First-principles data

Formula	Space group	Case	Method	Strong optical absorption onset E_onset at 10 μm⁻¹ [eV]	R at 589 nm [%]	Refractive index at 589 nm	k at 589 nm	Refractive index at 193 nm	k at 193 nm
wurtz-stannite Li2CdGeO4	-	-	GGA-PBEsol	3.640	11.51	2.027	0.000	1.938	0.491
monoclinic MgZnCdS2Se	Cc	-	r²SCAN	3.891	17.58	2.444	0.000	2.398	1.504
monoclinic TeSe2O6	P21/c	-	HSE	3.358	15.34	2.288	0.000	2.012	0.990
monoclinic cadmium tantalum niobium oxide (Cd2TaNbO7)	Cm	-	DD-r2SCANH	6.245	8.951	1.854	0.000	2.508	0.286
tetragonal gallium aluminum arsenide (GaAl5As6)	P-4m2	-	GGA-PBEsol	2.528	34.93	3.882	0.165	1.141	2.426
tetragonal YOBr	P4/nmm	-	GGA-PBEsol	5.101	14.19	2.209	0.000	2.480	1.337
tetragonal LaScVAsO8	I-4m2	-	TPSS	3.672	14.64	2.240	0.000	2.180	1.299
triclinic SiO2	P1	gold dopant on a silicon site (AuSi) (site 2 of 4), 1 of 8 replaced	r²SCAN	3.439	7.261	1.734	0.062	1.506	0.097